{"compound": "monoclinic hafnium dioxide", "system": "palladium replacing hafnium (PdHf), net spin 1 μB at charge -1 and 0 μB at charge -2, in a metastable form at charge -1", "method": "HSE06", "mass-weighted displacement ΔQ between charge states -1 and -2 [amu^½ Å]": 5.37, "maximum ionic displacement between the -1 and -2 charge states [Å]": 0.44}
{"compound": "4H-carborundum", "system": "tantalum at an interstitial site (Ta_{i}), net spin 0 μB at charge +3 and 1 μB at charge +2", "method": "HSE06", "mass-weighted displacement ΔQ between charge states +3 and +2 [amu^½ Å]": 1.89, "maximum ionic displacement between the +3 and +2 charge states [Å]": 0.12}
{"compound": "α-quartz SiO2", "space_group": "P3221", "system": "S on O's site, net spin 0 μB at charge +2 and 1 μB at charge +1", "method": "DD-r2SCAN", "remark": "it has rearranged away from the named sites; the same atoms are lower as another defect", "mass-weighted displacement ΔQ between charge states +2 and +1 [amu^½ Å]": 9.56, "maximum ionic displacement between the +2 and +1 charge states [Å]": 0.77}
{"compound": "β-Si3N4", "space_group": "P63/m", "system": "Se on N's site, on the N site with 3 Si neighbours at a mean 1.74 Å, net spin 0 μB at charge +1 and 1 μB at charge 0, in a metastable form at charge 0", "method": "DD-r2SCAN", "remark": "one charge is never the lowest (negative U)", "mass-weighted displacement ΔQ between charge states +1 and 0 [amu^½ Å]": 2.06, "maximum ionic displacement between the +1 and 0 charge states [Å]": 0.21}